Simulation summary

Calculations on Nb7Pt (R-3m) with SevenNet-l3i5 (machine-learned potential) yield a lowest optical phonon frequency at Γ (imaginary shown as negative) of 49.76 cm-1.
Calculations on AgCdCuSe4Si (I-4, #82) with GGA-PBEsol yield a lowest optical phonon frequency at Γ (imaginary shown as negative) of 31.90 cm-1.
With r²SCAN+D3(BJ), we obtain for C8H6Se2 (P2_1/c, #14) (at 1.5 gigapascals) a lowest optical phonon frequency at Γ (imaginary shown as negative) of 43.58 cm-1.
Calculations on CoMo4Ta (Cmmm, #65) with PET-OMat-S (machine-learned potential) yield a lowest optical phonon frequency at Γ (imaginary shown as negative) of 137.4 cm-1.